Calculated properties

[r2SCAN] MnCoNi₆ (P4/mmm), neutral point defect Nᵢ, 32-atom supercell, referenced to the pure elements (remark: doubtful: it includes the strain energy of another functional's geometry): formation energy = 1.17 eV
[LDA] ordered InSe₀.₇₅S₀.₂₅ (P3m1), neutral point defect S_Se (site 3 of 3), 32-atom supercell, referenced to the pure elements (remark: doubtful: it includes the strain energy of another functional's geometry): formation energy = -0.24 eV
[PBE] cubic Sc2O3 (Ia-3), neutral O vacancy, 40-atom cell, Sc-rich (remark: doubtful: it includes the strain energy of another functional's geometry): formation energy = 0.56 eV
[optB88-vdW] ordered TiS₁.₅Se₀.₅ (P3m1), neutral point defect Vac_Se, 24-atom supercell, referenced to the pure elements (remark: doubtful: it includes the strain energy of another functional's geometry): formation energy = 2.48 eV
[PBEsol] BiSb3Se6, neutral Bi-on-Sb antisite (site 1 of 3) in a sheet, 20-atom cell, from the pure elements: formation energy = -0.29 eV
[PBE] ordered W₀.₄Mo₀.₆ (C2/m), neutral point defect Vac_Mo (site 2 of 2), 25-atom host supercell, W-rich regime (remark: doubtful: it includes the strain energy of another functional's geometry): formation energy = 2.77 eV
[optB88-vdW] NbWSe4 (P-6m2), neutral Nb-on-W antisite, 24-atom cell, from the pure elements (remark: doubtful: it includes the strain energy of another functional's geometry): formation energy = -1.07 eV
[PBE] Mo3Fe3N (Fd-3m), neutral Fe vacancy (6-fold site), 28-atom cell, from the pure elements (remark: not the ground state): formation energy = 1.62 eV
[SCAN] BaCaTi₂O₆ (Amm2), neutral point defect Vac_O (3-fold site), 30-atom supercell, referenced to the pure elements (remark: doubtful: it includes the strain energy of another functional's geometry): formation energy = 5.50 eV
[LDA] Sn2GeSi (P3m1), neutral Sn vacancy (next to 1 Ge and 3 Si), 32-atom cell, from the pure elements: formation energy = 2.73 eV
[SevenNet-0 (machine-learned potential)] 3R-LaCuO₂, neutral point defect Vac_O, 32-atom supercell, referenced to the pure elements: formation energy = 4.84 eV
[BLYP] Ti₃WCN (Imm2), neutral point defect Hᵢ, 30-atom supercell, referenced to the pure elements (remark: doubtful: it includes the strain energy of another functional's geometry): formation energy = -0.30 eV
[PBE] molybdenum mononitride (MoN) (P6₃/mmc), neutral point defect Vac_Mo (site 2 of 2), 32-atom host supercell, Mo-rich regime (remark: doubtful: it includes the strain energy of another functional's geometry): formation energy = -0.36 eV
[vdW-DF-cx] ordered Sc₀.₈₇₅In₀.₁₂₅N (C2/m), neutral point defect Liᵢ, 32-atom supercell, referenced to the pure elements (remark: doubtful: it includes the strain energy of another functional's geometry): formation energy = 2.74 eV
[PBEsol] C15 YIr2 (Fd-3m), neutral Y vacancy, 24-atom cell, Ir-rich: formation energy = 1.49 eV
[MACE-MPA-0 (machine-learned potential)] bcc vanadium, neutral point defect Hᵢ, 32-atom supercell, referenced to the pure elements: formation energy = -0.48 eV
[PET-OMat-S (machine-learned potential)] ordered AlP₀.₅As₀.₅ (P3m1), neutral point defect Vac_Al (next to 1 As and 3 P), 36-atom supercell, referenced to the pure elements: formation energy = 4.88 eV
[r2SCAN] 4H-silicon carbide, neutral point defect Vac_C (site 1 of 2), 72-atom host supercell, Si-rich regime: formation energy = 4.63 eV
[r²SCAN+D3(BJ)] In₂Al₃As₂Sb₃ (Cm), neutral point defect As_In (next to 4 Sb), 30-atom supercell, referenced to the pure elements (remark: doubtful: it includes the strain energy of another functional's geometry): formation energy = 1.48 eV
[r²SCAN+rVV10] ScInSiGeO₇ (P1), neutral point defect Geᵢ, 33-atom supercell, referenced to the pure elements: formation energy = 4.07 eV
[rSCAN] L21 Co₂CrSi, neutral point defect Vac_Co, 32-atom supercell, referenced to the pure elements (remark: doubtful: it includes the strain energy of another functional's geometry): formation energy = 1.11 eV
[PET-MAD-S 1.6 (machine-learned potential)] Ga₃AlPAs₃ (R3m), neutral point defect Vac_P, 32-atom supercell, referenced to the pure elements: formation energy = 3.69 eV
[r²SCAN+rVV10] AsP, neutral point defect As_P (site 3 of 3) in a sheet, 36-atom host supercell, P-rich regime (remark: doubtful: it includes the strain energy of another functional's geometry): formation energy = -0.27 eV
[MACE-MPA-0 (machine-learned potential)] Fe₂Co₂PtNi (P4mm), neutral point defect Vac_Co (13-fold site), 24-atom supercell, referenced to the pure elements: formation energy = 1.17 eV
[r²SCAN+D3(BJ)-ATM+SOC] Hf₄N₃ (I4/mmm), neutral point defect Vac_N (site 2 of 2), 35-atom host supercell, Hf-rich regime (remark: doubtful: it includes the strain energy of another functional's geometry): formation energy = 0.10 eV
[PBE] CdHgSTe (P3m1), neutral point defect Vac_S, 36-atom supercell, referenced to the pure elements (remark: doubtful): formation energy = 1.86 eV
[PBE] fcc copper, neutral point defect Vac_Cu, 27-atom supercell, referenced to the pure elements: formation energy = 0.97 eV [measured: Cu (Fm-3m): vacancy formation energy = 1.28 eV (best value from quenching and positron annihilation)]
[PET-OMat-S (machine-learned potential)] SnGe₃Si₂N₈ (Pm), neutral point defect Sn_Si (site 2 of 2), 42-atom supercell, referenced to the pure elements: formation energy = 3.69 eV
[PBE] HfTiN (Pmn2₁), neutral point defect Ti_Hf, 24-atom supercell, referenced to the pure elements: formation energy = -0.07 eV
[MACE-MPA-0+D3(BJ) (machine-learned potential)] Sc₂BiO₄Cl (P4/mmm), neutral point defect Liᵢ, 32-atom supercell, referenced to the pure elements: formation energy = -1.58 eV
[PBE] Sr₆AlGaN₆ (P6̄), neutral point defect Vac_N (next to 1 Ga), 28-atom supercell, referenced to the pure elements: formation energy = 1.28 eV
[BLYP+D3(BJ)] Ga₂Al₂SnO₈ (C2/m), neutral point defect Vac_Al, 39-atom supercell, referenced to the pure elements (remark: doubtful: it includes the strain energy of another functional's geometry): formation energy = 13.02 eV